Computed values

| Crystal | Space group | System | Theory | Remark | WF [eV] |
|---|---|---|---|---|---|
| Ag2BrCl3 | Pm | sheet, 3 layers | r²SCAN+D4 | doubtful | 7.02 |
| Co₃La₃Sb(0001) slab | No. 176 | 10.6 Å thick layer | N12 | - | 2.56 |
| CdBa(110) slab | No. 221 | 14.7 Å thick layer | GGA-PBEsol | - | 2.61 |
| InAu(001) slab | No. 63 | 12.8 Å thick layer | GGA-PBEsol | - | 4.47 |
| Ag₈Au₃ | - | (100)-oriented slab, ~9 Å thick ({510} of the parent cubic lattice) | GGA-PBEsol | - | 4.40 |
| BiSm₂O₂(101) slab | No. 139 | 11.3 Å thick layer | GGA-PBEsol | - | 2.89 |
| silver(II) triflate | No. 2 | nanosheet, number of layers: 2 | HSE06+D3(BJ) | doubtful | 7.46 |
| ZnAu₂Hf | - | (110)-oriented slab, ≈9 Å thick, Hf → Mn substitution at the outermost Hf sites | GGA-PBEsol | - | 4.56 |
| iridium monoboride | - | (100)-oriented slab, slab thickness of about 8 Å | GGA-PBEsol | - | 5.23 |
| Zr4TiZn5 | P4/mmm | (110) surface, 4.6 Å film | HISS | - | 4.15 |
| Ti₅MgN₆(010) slab | No. 12 | 4.5 Å thick layer | HSE12s | - | 3.38 |
| PdMoTi₂(110) slab | No. 225 | 8.8 Å thick layer | r²SCAN | - | 4.47 |